Calculated properties

formula	space group	functional	volume [Å³/atom]
VW2Ge3Si3	I4mm	optB88-vdW	14.5